Simulation summary

Crystal & Space group & Method & Result \\
\hline
ordered TiBr$_{1.5}$Cl$_{1.5}$ & No. 6 & r²SCAN+U+rVV10 & mean atoms-in-molecules (AIM) charge on Ti 1.83 e; mean atoms-in-molecules (AIM) charge on Br -0.57 e; mean atoms-in-molecules (AIM) charge on Cl -0.65 e \\
La$_3$Cu$_4$Si$_4$ & No. 71 & DFT (r2SCAN) & mean atoms-in-molecules (AIM) charge on La 1.46 e; mean atoms-in-molecules (AIM) charge on Cu -0.24 e; mean atoms-in-molecules (AIM) charge on Si -0.86 e \\
MgZrAu$_4$ & No. 65 & DFT (r2SCAN) & mean atoms-in-molecules (AIM) charge on Mg 1.65 e; mean atoms-in-molecules (AIM) charge on Zr 1.83 e; mean atoms-in-molecules (AIM) charge on Au -0.87 e \\
Sr$_2$Rh$_4$AgSn$_3$ & No. 115 & DFT (r2SCAN) & mean atoms-in-molecules (AIM) charge on Sr 1.42 e; mean atoms-in-molecules (AIM) charge on Rh -0.84 e; mean atoms-in-molecules (AIM) charge on Ag -0.21 e; mean atoms-in-molecules (AIM) charge on Sn 0.25 e \\
RuSe & No. 129 & r²SCAN+rVV10 & mean atoms-in-molecules (AIM) charge on Ru 0.20 e; mean atoms-in-molecules (AIM) charge on Se -0.20 e \\
MnGa2MoO6 & C2/c & r²SCAN+U & mean atoms-in-molecules (AIM) charge on Mn 1.55 e; mean atoms-in-molecules (AIM) charge on Ga 1.94 e; mean atoms-in-molecules (AIM) charge on Mo 2.40 e; mean atoms-in-molecules (AIM) charge on O -1.30 e \\
Ti4FeSb2 & I4/mcm & DFT (r2SCAN) & mean atoms-in-molecules (AIM) charge on Ti 1.11 e; mean atoms-in-molecules (AIM) charge on Fe -1.69 e; mean atoms-in-molecules (AIM) charge on Sb -1.38 e \\
Ba$_2$YMnS$_5$ & No. 36 & r²SCAN+rVV10 & mean atoms-in-molecules (AIM) charge on Ba 1.49 e; mean atoms-in-molecules (AIM) charge on Y 2.01 e; mean atoms-in-molecules (AIM) charge on Mn 1.21 e; mean atoms-in-molecules (AIM) charge on S -1.24 e \\
WNi2Rh & Pmmn & DFT (r2SCAN) & mean atoms-in-molecules (AIM) charge on W 0.95 e; mean atoms-in-molecules (AIM) charge on Ni -0.18 e; mean atoms-in-molecules (AIM) charge on Rh -0.60 e \\
Ca6CuZn & I4/mmm & DFT (r2SCAN) & mean atoms-in-molecules (AIM) charge on Ca 0.67 e; mean atoms-in-molecules (AIM) charge on Cu -1.96 e; mean atoms-in-molecules (AIM) charge on Zn -2.07 e \\
NaCaBiCl$_6$ & No. 163 & r²SCAN+rVV10 & mean atoms-in-molecules (AIM) charge on Na 0.89 e; mean atoms-in-molecules (AIM) charge on Ca 1.60 e; mean atoms-in-molecules (AIM) charge on Bi 1.77 e; mean atoms-in-molecules (AIM) charge on Cl -0.71 e \\
RbPd$_2$Se$_3$ & No. 166 & r²SCAN+rVV10 & mean atoms-in-molecules (AIM) charge on Rb 0.81 e; mean atoms-in-molecules (AIM) charge on Pd 0.17 e; mean atoms-in-molecules (AIM) charge on Se -0.38 e \\
C4H7NO4 & C2/c & r²SCAN+rVV10 & mean atoms-in-molecules (AIM) charge on C 0.94 e; mean atoms-in-molecules (AIM) charge on H 0.35 e; mean atoms-in-molecules (AIM) charge on O -1.26 e; mean atoms-in-molecules (AIM) charge on N -1.17 e \\
IrSe2Br12 & C2/m & r²SCAN+rVV10 & mean atoms-in-molecules (AIM) charge on Ir 0.83 e; mean atoms-in-molecules (AIM) charge on Se 0.84 e; mean atoms-in-molecules (AIM) charge on Br -0.21 e \\
Pd$_8$PtGe$_2$ & No. 12 & DFT (r2SCAN) & mean atoms-in-molecules (AIM) charge on Pd -0.11 e; mean atoms-in-molecules (AIM) charge on Pt -0.29 e; mean atoms-in-molecules (AIM) charge on Ge 0.58 e \\
Rb$_2$VS$_3$ & No. 12 & r²SCAN+rVV10 & mean atoms-in-molecules (AIM) charge on Rb 0.83 e; mean atoms-in-molecules (AIM) charge on V 1.50 e; mean atoms-in-molecules (AIM) charge on S -1.05 e \\
CoTa2O6 & P42/mnm & r²SCAN+U & mean atoms-in-molecules (AIM) charge on Co 1.47 e; mean atoms-in-molecules (AIM) charge on Ta 3.06 e; mean atoms-in-molecules (AIM) charge on O -1.27 e \\
Ca(SH)I & No. 186 & r²SCAN+rVV10 & mean atoms-in-molecules (AIM) charge on Ca 1.55 e; mean atoms-in-molecules (AIM) charge on H 0.02 e; mean atoms-in-molecules (AIM) charge on S -0.81 e; mean atoms-in-molecules (AIM) charge on I -0.76 e \\
C$_8$H$_{14}$O$_4$ & No. 1 & r²SCAN+rVV10 & mean atoms-in-molecules (AIM) charge on C 0.33 e; mean atoms-in-molecules (AIM) charge on H 0.16 e; mean atoms-in-molecules (AIM) charge on O -1.21 e \\
MnVWO$_6$ & No. 2 & r²SCAN+U & mean atoms-in-molecules (AIM) charge on Mn 1.66 e; mean atoms-in-molecules (AIM) charge on V 2.18 e; mean atoms-in-molecules (AIM) charge on W 3.16 e; mean atoms-in-molecules (AIM) charge on O -1.17 e \\
HfTiZn4 & F-43m & DFT (r2SCAN) & mean atoms-in-molecules (AIM) charge on Hf 1.16 e; mean atoms-in-molecules (AIM) charge on Ti 1.02 e; mean atoms-in-molecules (AIM) charge on Zn -0.55 e \\
C$_{15}$H$_{11}$N$_3$O$_3$ & No. 2 & r²SCAN+rVV10 & mean atoms-in-molecules (AIM) charge on C 0.17 e; mean atoms-in-molecules (AIM) charge on H 0.08 e; mean atoms-in-molecules (AIM) charge on O -0.74 e; mean atoms-in-molecules (AIM) charge on N -0.40 e \\
Re$_6$RhPt & No. 187 & DFT (r2SCAN) & mean atoms-in-molecules (AIM) charge on Re 0.25 e; mean atoms-in-molecules (AIM) charge on Rh -0.55 e; mean atoms-in-molecules (AIM) charge on Pt -0.96 e \\
PtSi & No. 194 & DFT (r2SCAN) & mean atoms-in-molecules (AIM) charge on Pt -1.04 e; mean atoms-in-molecules (AIM) charge on Si 1.04 e \\
Sc6TcTl2 & P-62m & DFT (r2SCAN) & mean atoms-in-molecules (AIM) charge on Sc 1.34 e; mean atoms-in-molecules (AIM) charge on Tc -3.52 e; mean atoms-in-molecules (AIM) charge on Tl -2.27 e \\
YCu9Ag2 & R-3m & DFT (r2SCAN) & mean atoms-in-molecules (AIM) charge on Y 1.75 e; mean atoms-in-molecules (AIM) charge on Cu -0.18 e; mean atoms-in-molecules (AIM) charge on Ag -0.07 e \\
GeSb$_6$Te$_{10}$ & No. 166 & r²SCAN+rVV10 & mean atoms-in-molecules (AIM) charge on Ge 0.44 e; mean atoms-in-molecules (AIM) charge on Sb 0.60 e; mean atoms-in-molecules (AIM) charge on Te -0.40 e \\
RbFePaO$_4$ & No. 74 & r²SCAN+U & mean atoms-in-molecules (AIM) charge on Rb 0.83 e; mean atoms-in-molecules (AIM) charge on Fe 1.42 e; mean atoms-in-molecules (AIM) charge on Pa 2.87 e; mean atoms-in-molecules (AIM) charge on O -1.28 e \\
Ni$_3$Cu$_2$Al$_2$ & No. 12 & DFT (r2SCAN) & mean atoms-in-molecules (AIM) charge on Ni -0.82 e; mean atoms-in-molecules (AIM) charge on Cu -0.58 e; mean atoms-in-molecules (AIM) charge on Al 1.81 e \\
K$_2$Ag$_3$Br$_8$ & No. 12 & r²SCAN+rVV10 & mean atoms-in-molecules (AIM) charge on K 0.86 e; mean atoms-in-molecules (AIM) charge on Ag 0.65 e; mean atoms-in-molecules (AIM) charge on Br -0.46 e \\
CaRhPd2B & P4/mmm & DFT (r2SCAN) & mean atoms-in-molecules (AIM) charge on Ca 1.37 e; mean atoms-in-molecules (AIM) charge on Rh -0.51 e; mean atoms-in-molecules (AIM) charge on Pd -0.43 e; mean atoms-in-molecules (AIM) charge on B 0.00 e \\
Ag(C$_2$H$_6$N$_2$S)(CN) & No. 2 & r²SCAN+rVV10 & mean atoms-in-molecules (AIM) charge on Ag 0.47 e; mean atoms-in-molecules (AIM) charge on C 0.74 e; mean atoms-in-molecules (AIM) charge on N -1.37 e; mean atoms-in-molecules (AIM) charge on H 0.27 e; mean atoms-in-molecules (AIM) charge on S -0.22 e \\